Calculated properties

With r2SCAN+rVV10//rev-vdW-DF2, we obtain for *CF2O → *CF2 + *O over Rh(100) (remark: not checked against measurements) a reaction energy (each species adsorbed separately) of -0.10 eV.

With optB88-vdW//rev-vdW-DF2, we obtain for the reaction SiH3Cl* → SiH2Cl* + H* on Si-terminated CoSi2(111) precovered with 2.7 Me-amd per nm² (1.49 nm² cell, Me-amd: N,N'-dimethylacetamidinate) (remark: not checked against measurements; the layer rearranges into a lower form than its reference; the layer has a lower arrangement that the search missed) a reaction energy (each species adsorbed separately) of -1.14 eV.

With RPBE//rev-vdW-DF2, we obtain for CF3C(O)CC(CF3)O(a) → CC(CF3)O(a) + CF3CO(a) on the iridium (100) surface (remark: not checked against measurements) a reaction energy (each species adsorbed separately) of -0.41 eV.

With RPBE//rev-vdW-DF2, we obtain for the surface reaction HF(a) → F(a) + H(a) over Al-terminated Al3Ti(110) precovered by F at 15.0 per nm² (1.4 nm² of surface per periodic cell) (remark: not checked against measurements; the surface itself rearranges; the layer rearranges into a lower form than its reference; the layer rearranges into a higher form than its reference, and a lower one may exist; an adsorbed state may be short-lived; the layer has a lower arrangement that the search missed; may include a further rebuilding of the surface) a reaction energy (each species adsorbed separately) of -1.11 eV.